Simulation summary

crystal; system; functional; remark; result
gas-phase reaction MoO(OH)₃Cl + H₂O → MoO(OH)₄ + HCl; -; PW6B95-D3(BJ)//ωB97X-D3(BJ); the same calculation in ωB97M-V missed its lab check on transition metals' reaction enthalpies; enthalpy change of the reaction at 298 K 36.3 kJ mol⁻¹
gas-phase reaction CH3C(CH3)NCHCH2 → CH3C(CH3)N + CH2CH; -; ωB97M(2)//PBE0-D3(BJ); not checked against measurements; reaction enthalpy Δ_rH at T = 298 K 371.6 kJ mol⁻¹
SiH₂I₂ + SiHCl → SiH₂ISiHClI (insertion, gas phase); -; CCSD(T)//ωB97X-D3(BJ); -; enthalpy change of the reaction at 298 K -193.6 kJ mol⁻¹
gas-phase oxidative addition Rh(acac)(cod) + CH4 → RhH(acac)(CH3)(cod); acac: acetylacetonate, cod: 1,5-cyclooctadiene; PW6B95-D3(BJ)//ωB97X-D3(BJ); "the same calculation in ωB97M-V missed its lab check on transition metals' reaction enthalpies; a species has a lower, rearranged form"; enthalpy change of the reaction at 298 K 121.7 kJ mol⁻¹
the gas-phase ligand exchange InF3 + SnCl4 → InClF2 + SnCl3F; -; CCSD(T)//ωB97X-D3(BJ); not checked against measurements; enthalpy change of the reaction at 298 K -30.4 kJ mol⁻¹
vapor-phase protolysis NiCl₂ + CH₃CH(CH₃)OH -> Ni(CH₃CH(CH₃)O)Cl + HCl; -; r²SCAN-D4//ωB97X-D3(BJ); the same calculation in ωB97M-V missed its lab check on transition metals' reaction enthalpies; enthalpy change of the reaction at 298 K 41.8 kJ mol⁻¹
the gas-phase addition MoOCl3 + SiH2Cl2 → Mo(SiH2ClO)Cl4; -; CCSD(T)//ωB97X-D3(BJ); not checked against measurements; enthalpy change of the reaction at 298 K -8.8 kJ mol⁻¹
the gas-phase ligand exchange ZrHCl3 + AlH3 → ZrH2Cl2 + AlH2Cl; -; CCSD(T)//ωB97X-D3(BJ); not checked against measurements; enthalpy change of the reaction at 298 K 52.0 kJ mol⁻¹
gas-phase ligand exchange Rh(acac)(cod) + AlCl3 → Rh(cod)Cl + Al(acac)Cl2; acac: acetylacetonate, cod: 1,5-cyclooctadiene; r²SCAN-D4//ωB97X-D3(BJ); not checked against measurements; enthalpy change of the reaction at 298 K -84.2 kJ mol⁻¹
the gas-phase protolysis Ti(N(CH3)2)2Cl2 + HCl → Ti(N(CH3)2)Cl3 + HN(CH3)2; -; r²SCAN-D4//ωB97X-D3(BJ); the same calculation in ωB97M-V missed its lab check on transition metals' reaction enthalpies; enthalpy change of the reaction at 298 K -51.2 kJ mol⁻¹
the gas-phase ligand exchange MoH3Cl2 + AlH3 → MoH4Cl + AlH2Cl; -; r²SCAN-D4//ωB97X-D3(BJ); not checked against measurements; enthalpy change of the reaction at 298 K -7.9 kJ mol⁻¹
gas-phase reaction WO(OH)₂Cl₂ + H₂O → WO(OH)₃Cl + HCl; -; ωB97M-V//ωB97X-D3(BJ); this method missed its lab check on transition metals' reaction enthalpies; "enthalpy change of the reaction at 298 K 7.7 kJ mol⁻¹; reaction Gibbs free energy (T = 100 °C, p = 1 bar) 8.5 kJ mol⁻¹; reaction Gibbs free energy (T = 200 °C, p = 1 bar) 8.5 kJ mol⁻¹; reaction Gibbs free energy (T = 300 °C, p = 1 bar) 8.5 kJ mol⁻¹; reaction Gibbs free energy (T = 400 °C, p = 1 bar) 8.3 kJ mol⁻¹"